First-principles data

- IBrCl$_{2}$ (P$\bar{1}$): rVV10 (remark: doubtful) hole mass (harmonic mean over directions) 2.456 m_e
- LaY$_{3}$TeSe$_{3}$At$_{4}$ (Cm): rVV10 hole mass (harmonic mean over directions) 0.453 m_e